When Mo(CO)6 adsorbed on a full inhibitor layer of bis(dimethylamino)dimethylsilane (bound by SiMe2(NMe2)2 + H* → SiC4H12N* + C2H7N; 2.1 per nm²), less one molecule per cell, on amorphous SiO2 with 4.1 OH per nm² (1.45 nm² cell, gas at 10 Pa) is calculated with transition-state theory on ωB97M-V//r²SCAN+rVV10 (remark: not checked against measurements; one patch of a glass that a learned potential made; the reference layer relaxed to a lower form; the slab has a lower form; with estimated vibrations), the log10 of the equilibrium site occupancy (fraction of sites) by the intact molecule at 250 °C, neglecting reactions is -7.1.